First-principles data

fluorite-type PtGa2 [Fm-3m] by DFT-PBE => lowest zone-center optical phonon frequency (negative if imaginary) 153.8 cm⁻¹
SnTe (tin telluride) [R-3m], on the lattice of GeTe by PET-OMat-S (machine-learned potential) => lowest zone-center optical phonon frequency (negative if imaginary) 75.69 cm⁻¹
CoPtCu2 [Pmmm] by MACE-MPA-0 (machine-learned potential) => lowest zone-center optical phonon frequency (negative if imaginary) 86.65 cm⁻¹
KAlMo2O8 (potassium aluminum molybdate) [P-3m1], at 6 GPa by DFT-PBEsol => lowest zone-center optical phonon frequency (negative if imaginary) -79.25 cm⁻¹, average high-frequency dielectric constant 3.364, static refractive index n(0) averaged over directions 1.834, birefringence (ne − no) -0.046
AgSbSeTe [P3m1], +2% biaxial strain in the (0001) plane by MACE-MPA-0 (machine-learned potential) => lowest zone-center optical phonon frequency (negative if imaginary) 38.75 cm⁻¹
wurtzite zinc oxide [P6_3mc], -2.4% biaxial strain in the (0001) plane, other dimensions held by SevenNet-l3i5+D3(BJ) (machine-learned potential) => lowest zone-center optical phonon frequency (negative if imaginary) 78.45 cm⁻¹
SnSi7 [Pm], +1.5% biaxial strain in the (100) plane, other dimensions held by PET-OMat-S (machine-learned potential) => lowest zone-center optical phonon frequency (negative if imaginary) 64.98 cm⁻¹
ordered Ta0.5Nb0.5WAl6 [Pmmm] by PET-OMat-S (machine-learned potential) => lowest zone-center optical phonon frequency (negative if imaginary) 76.92 cm⁻¹
LiBS2 (lithium metathioborate) [I-42d] by PET-OMat-S+D3(BJ) (machine-learned potential) => lowest zone-center optical phonon frequency (negative if imaginary) 147.1 cm⁻¹
NaAgF2 [P3m1] by PET-MAD-S 1.6 (machine-learned potential) => lowest zone-center optical phonon frequency (negative if imaginary) 19.77 cm⁻¹
4H-silicon carbide, -1% uniaxial strain along [11-20] by Tersoff (force field) => lowest zone-center optical phonon frequency (negative if imaginary) 215.6 cm⁻¹
sulvanite copper tantalum telluride by DFT-PBE => lowest zone-center optical phonon frequency (negative if imaginary) 62.84 cm⁻¹, average high-frequency dielectric constant 8.927, static refractive index n(0) averaged over directions 2.988, birefringence (ne − no) 0.000
CuPt-type In0.5Ga0.5As by PET-OMAD-S (machine-learned potential) => lowest zone-center optical phonon frequency (negative if imaginary) 43.31 cm⁻¹
Ta2O5 (tantalum pentoxide) [Cmmm], at 7.5 GPa by DFT-PBEsol => lowest zone-center optical phonon frequency (negative if imaginary) -50.12 cm⁻¹, average high-frequency dielectric constant 5.432; vs measured: Ta2O5 (phase not stated) at ambient pressure: electronic permittivity 4.84 (from refractive index squared)
ordered In0.5Ga0.5Se0.5Te0.5 [R3m], -3% biaxial strain in the (0001) plane by PBE+D3(BJ) => lowest zone-center optical phonon frequency (negative if imaginary) 41.33 cm⁻¹
YCuOS [Pmm2] by DFT-PBEsol => lowest zone-center optical phonon frequency (negative if imaginary) 82.72 cm⁻¹